Crystal & Symmetry & System & Theory & Computed E$_{gap}$ [eV] \\
\hline
PNO & I2$_1$2$_1$2$_1$, orthorhombic & ε$_{biax}$ = +1% in the (010) plane & DD-r2SCANH & 8.52 \\